DFT results

rVV10 run on MgPt5Sn (P4/mmm, no. 123) finished: lowest optical phonon at the zone centre (negative if imaginary) = 59.46 cm⁻¹